Simulation summary

optB86b-vdW predicts that a parallel WSi2N4 bilayer sliding from AbBcBbA BcCaCcB to AbBcBbA CaAbAaC stacking (P⊥ = 1 GPa, sites bottom → top, anions uppercase) (remark: not checked against measurements) has a formation energy of a shear domain wall within the FK model of 1.803 eV/nm, an EDW (tensile wall, FK model) of 3.007 eV/nm and a domain wall width w_tensile (FK model) of 10.78 nm. DD-PBE0 on HSE06 geometries gives an Ir atom occupying an Al lattice site in alpha-alumina (charge +1, spin 1/2, about C3 symmetry, nucleus: Al with 6 O at 1.83 to 2.01 Å, 2.85 Å from the atom with the most spin, mean of 3 alike) (remark: the isotropic part lacks core polarization) a ²⁷Al isotropic hyperfine coupling constant of 5.41 MHz and an axial part b of the aluminum-27 hyperfine interaction (A∥ = A_iso + 2b) of 0.89 MHz. PBEsol on r2SCAN+rVV10 geometries gives a shorted capacitor of wurtzite Al0.67Sc0.33N (0001) between Ru(0001) electrodes (8 cation planes thick, ordered alloy with zigzag chains of the rarer cation, hcp Ru strained to fit the film, abrupt single-domain model, with 2/3 N added for each outermost cation at its top interface, polarized away from the top interface) (remark: not checked against measurements) an electron barrier shift ΔΦe at the upper interface (nonstoichiometric minus stoichiometric) of 0.87 eV. LAK on r2SCAN geometries gives a Ga atom (bonded to 4 O; 3.60 Å from the defect) at an O vacancy holding one H (charge +1; as H on metal; the missing O was bonded to 3 Ga; nearest metals Ga at 1.6 Å, Ga at 2.2 Å, Ga at 2.7 Å, Zn at 3.2 Å and Ga at 3.5 Å) in amorphous gallium zinc oxide with an atomic Ga:Zn ratio of 2:1 (remark: such values missed their lab check; a learned potential made the glass) a C_Q(⁷¹Ga) of 17.0 MHz. r2SCAN with half a core hole predicts that an O atom (neighbours Ga at 1.83 Å (which has 4 O), Ga at 1.94 Å (5 O), Zn at 2.25 Å (5 O), In at 2.38 Å (6 O); 2.39 Å from the defect) at an O vacancy (charge +2; the missing O was bonded to 2 Ga and 1 Zn; nearest metals Zn at 1.6 Å, Ga at 2.4 Å, Ga at 2.7 Å, Zn at 3.5 Å and Ga at 3.5 Å) in amorphous In-Ga-Zn oxide (In:Ga:Zn = 2:3:1) (1 eV broadening, energy scale calibrated to ZnO's measured peak) (remark: such values missed their lab check; a learned potential made the glass) has an O K-edge onset energy (σ = 0.25 Mb) of 532.23 eV, an intensity-weighted mean energy of the O K-edge absorption (528–548 eV) of 538.93 eV, an O K-edge XAS peak position (1st of 3 peaks) of 534.5 eV, an O K-edge XAS peak position (peak 2 of 3) of 538.7 eV and an O K-edge absorption peak energy (3rd of 3 peaks) of 543.8 eV. RPBE on rescaled rev-vdW-DF2 geometries gives subsurface interstitial H beneath the ferromagnetic Ni(111) surface (H coverage 14.7 atoms/nm² (7 per cell), most weakly bound atom at its most stable site 2.15–4.3 Å below the surface, the rest staying adsorbed) (remark: the same calculation in rev-vdW-DF2 missed its lab check on pure metals) an E_rel with respect to H_ads of 0.57 eV. HSE06 hybrid DFT gives S at a substitutional site paired with Au at a substitutional site in silicon-I (lowest formation energy configuration for each q) a lowest principal value of the force dipole tensor at defect charge q = 0 (positive when it dilates the crystal) of -4.0 eV, a middle principal value of the elastic dipole tensor Pij at q = 0 (positive = expands the crystal) of 4.2 eV and an elastic dipole tensor, max. principal value (q = 0, > 0 for expansion) of 4.8 eV. HSE06 hybrid DFT gives H interstitial near the amorphous La2O3/amorphous SiO2 interface (layer: amorphous La2O3, distance from interface 1: 1.6 Å, bonded atoms: 1 La + 1 O (charge +1), 3 La (charge -1)) (remark: one site in one model; the H stays a proton, with its electrons on the stack's own atoms; not converged with the cell's size; its depth differs with its charge; this method missed its lab check) a Hubbard U of the defect level, U_eff, with q = 0 as the middle charge state of -3.18 eV. r2SCAN+rVV10 gives an N atom (in C4H12NSi; bonded to 2 C and Si, and to Hf of the surface) of the adsorbed product of the step SiH2(NEt2)2 → SiH2(NEt2)* + NEt2* on pristine monoclinic HfO2(-111) (adsorption density 0.76 nm⁻²) (remark: the product may have lower forms) an internuclear distance of the nitrogen-carbon bond of 1.49 Å, an internuclear distance of the nitrogen-silicon bond of 1.78 Å, an adsorbate–substrate bond distance d(N–Hf) of 2.52 Å and a height above the topmost non-hydrogen atom of the adsorbate-free surface of 1.6 Å. r2SCAN meta-GGA gives a Fe atom occupying a Zr lattice site in monoclinic zirconia (N↑ − N↓ equivalent to 5 μB at q = -1 and 4 μB at q = -2) (remark: such values missed their lab check) an energy released on relaxing charge state -1 from the equilibrium geometry of charge state -2 to its own of 0.80 eV, an electron–phonon coupling strength (Huang–Rhys factor) in charge state -1, from the geometry of charge state -2 of 14, a 1D effective phonon energy ħΩ, charge -1, -1/-2 CCD of 50 meV, an energy released on relaxing charge state -2 from the equilibrium geometry of charge state -1 to its own of 0.76 eV, an electron–phonon coupling strength (Huang–Rhys factor) in charge state -2, from the geometry of charge state -1 of 13 and a 1D effective phonon energy ħΩ, charge -2, -1/-2 CCD of 48 meV. r2SCAN+rVV10//rev-vdW-DF2 gives rhodium acetylacetonate Rh(acac)3 on rhodium (111) precovered with zinc at 15.9 atoms/nm² (1.57 nm² cell, acac: acetylacetonate) (remark: the same calculation in rev-vdW-DF2 missed its lab check on clean surfaces; the slab's lower magnetic state isn't used) a binding energy to the surface (negative if bound) of -0.66 eV. r2SCAN meta-GGA predicts that cleavage along a (111) plane decorated with N interstitials in Ir (iridium) in Fm-3m (3.91 N atoms/nm² (1 per 4 primitive surface cells), charge-neutral supercell, cleaved between atomic layers 2.22 Å apart) has a cohesive stress at a rigid separation of 2.2 Å of 2.56 GPa. r2SCAN ΔSCF on r2SCAN+rVV10 geometries gives a surface Ga atom (bonded to 3 O, and to Cl of the adsorbate; 0.1 Å below the adsorbate-free surface's top heavy atom; Ga-O 1.80 to 1.88 Å, Ga-adsorbate Cl 2.27 Å) beside reacted SiHCl3 (split into Cl2HSi (on Ga and O) and Cl (on Ga)) on bare β-Ga2O3(010) (coverage 0.73 per nm²) (remark: its lab check passed, but had no case like this; the surface is metastable, as it has a lower form; its calibration, in a metal, may not carry over; other products may be lower) a Ga 2p3/2 binding energy (referenced to the vacuum level of the adsorbate-free surface, calibrated to one measured line) of 1124.09 eV. optB86b-vdW gives polar α-In2Se3-type monolayer Ga2Se3 covered with a monolayer of ZrSe2 (1×1 ZrSe2 on the octahedral side of a 1×1 polar layer, the latter strained to match with its dipole pointing away from the interface) (remark: not checked against measurements) an electrostatic potential jump across the slab, top minus bottom vacuum of -1.136 V. r2SCAN+rVV10 predicts that the ligand transfer F* + TiCl4 → Cl* + TiFCl3, which hands Cl to a top Sc atom (originally bonded to 5 F; already with 2 Cl in place of as many F) on ScF3(100) slab at its fivefold-coordinated site (1.62 nm^2 surface supercell) (remark: not checked against measurements; other bonds change too) has a ΔE_rxn (separated reactants → separated products) of -0.30 eV, an energy change from the separated reactants to the products as adsorbed, desorption not included of -0.90 eV and a desorption energy (E_des) of the gas-phase product of 0.60 eV. r2SCAN meta-GGA gives silver interstitial in amorphous HfO2 (charge state +2, averaged over the lowest-energy site in each cell) (remark: this method missed its lab check; a learned potential made the glass; charge or spin leaves the guest in some cells) a nearest-neighbor distance of Ag of 2.07 Å. G0W0@ωB97X-D3(BJ)//ωB97X-D3(BJ) gives gaseous RuCl2Br (name: bromodichlororuthenium) (remark: not checked against measurements) a BE of occupied level 1 (levels counted from the highest, degeneracies grouped) of 9.7 eV, a BE of occupied level 2 (levels counted from the highest, degeneracies grouped) of 10.1 eV, a BE of occupied level 3 (levels counted from the highest, degeneracies grouped) of 10.6 eV, a BE of occupied level 4 (levels counted from the highest, degeneracies grouped) of 10.7 eV, a BE of occupied level 5 (levels counted from the highest, degeneracies grouped) of 10.7 eV and a BE of occupied level 6 (levels counted from the highest, degeneracies grouped) of 10.9 eV. r2SCAN+rVV10//rev-vdW-DF2 gives atomic H adsorbed on Si-terminated tetragonal WSi2(112) precovered with 4.8 Cl per nm² (1.24 nm² cell) (remark: the same calculation in rev-vdW-DF2 missed its lab check on clean surfaces) a ΔEf (vs. H2(g)) of -0.34 eV and a change in adsorption energy relative to the clean surface (positive = weaker binding) of 0.35 eV. ωB97M-V/SMD//B3LYP-D4 with no outer waters gives [La(C4H3O6)(H2O)6] in water (tricapped trigonal prismatic, singlet, ligand bound by 1 alcohol O, 1 alcohol OH and 1 carboxyl O, protonated at coordinated alcohol O; ligand, in any protonation state: L-tartrate) a La–O Wiberg bond order to the ligand's alcohol group of 0.51, a Wiberg bond index (WBI) for La–O(carboxyl) of 0.26, a Wiberg bond index between La and the ligand's alcohol OH of 0.20, a lowest La–H2O bond order (Wiberg) of 0.21 and a highest Wiberg bond index (WBI) between La and a coordinated water molecule of 0.25. DFT (PBEsol) gives antimony as a solute on the (111) face of Cu (copper) in Fm-3m (Sb substituting for a surface-layer Cu atom at the foot of the close-packed B-type step (triangular microfacet) on unreconstructed vicinal (332), terrace width 11.7 Å, one Sb per 7.6 Å of step) a height relative to the unrelaxed step edge of -1.74 Å, a lateral distance from the unrelaxed step edge (positive towards the lower terrace) of 0.97 Å and a d_min(Sb-Cu) of 2.53 Å. PBE0-D3(BJ)/SMD//B3LYP-D4 predicts that the aqueous cleavage of the Ge-Ge bond of Ge(GeH3)(OH)2-GeH3 (a cluster model of germanium) by two HF (3 further explicit waters, etchant at 1 mol/L, its parts already together, associative path) (remark: this method missed its lab check) has a reactant-complex free energy at 25 °C, referenced to the free reactants of 11.9 kJ/mol. RPBE//rev-vdW-DF2 predicts that BH3 adsorbed on Mo(110) precovered with 2.7 N(CH3)2 per nm² (1.12 nm² cell) (remark: the same calculation in rev-vdW-DF2 missed its lab check on clean surfaces) has a binding energy to the surface (negative if bound) of -2.43 eV and a change in adsorption energy relative to the clean surface (positive = weaker binding) of 0.01 eV. HSE06 (relaxed in HSE06) gives an H-occupied O vacancy in amorphous In-Ti oxide with In:Ti = 5:1 (remark: a learned potential made the glass; not checked against measurements; leaves out levels buried in the valence band; some of its traps are shallow in r2SCAN, and may ionise in a larger cell) an inter-site standard deviation of the occupied defect-state Kohn-Sham eigenvalue, charge -1 of 0.19 eV. transition-state theory with Eckart tunneling on r2SCAN-D4//ωB97X-D3(BJ) predicts that the gas-phase silylation reaction Sn(CH3)4 + Si2H6 → Sn(SiH3)(CH3)3 + SiH3CH3 (remark: not checked against measurements) has a log10 of the bimolecular rate constant in cm³/(molecule·s) at 100 °C (high-pressure limit) of -51.0, a log10 of the bimolecular rate constant in cm³/(molecule·s) at 200 °C (high-pressure limit) of -43.3, a log10 of the bimolecular rate constant in cm³/(molecule·s) at 300 °C (high-pressure limit) of -38.3 and a log10 of the bimolecular rate constant in cm³/(molecule·s) at 400 °C (high-pressure limit) of -34.7.